According to r2SCAN meta-GGA, an O atom (bonded to 2 Ga and 1 Zn; 3.94 Å from the defect) at an O vacancy (charge +2; the missing O was bonded to 1 In, 1 Ga and 1 Zn; nearest metals Zn at 1.9 Å, In at 2.2 Å, Ga at 2.5 Å, Ga at 3.2 Å and Ga at 3.3 Å) in amorphous InGaZnO4 with a low mass density of 4.75 g cm⁻³ (remark: not checked against measurements; a learned potential made the glass; without the cell's charged background, about 0.2 eV higher per unit of positive charge; with the core hole its sign may differ) has an initial-state O 1s core-level shift (CLS) from the mean O binding energy in the defect-free film of 0.14 eV and an initial-state ΔBE(O 1s) vs. the same atom without the defect of 0.00 eV.